Computed values

[PBEsol] KAg2SbTe4 (I-42m) (remark: doubtful: the gap is so narrow that the bands may be inverted): mean electron mass = 0.46 electron masses